Calculated properties

According to HSE06 hybrid DFT, a vanadium dopant on a Si site in zircon (ZrSiO4) has a distance from the V atom to its nearest neighbour, O (charge +1) of 1.68 Å, a displacement of the V atom from the lattice site (charge +1) of 0.00 Å, a distance from the V atom to its nearest neighbour, O (charge 0) of 1.74 Å, a displacement of the V atom from the lattice site (charge 0) of 0.00 Å, a distance from the V atom to its nearest neighbour, O (charge -1) of 1.82 Å and a displacement of the V atom from the lattice site (charge -1) of 0.00 Å.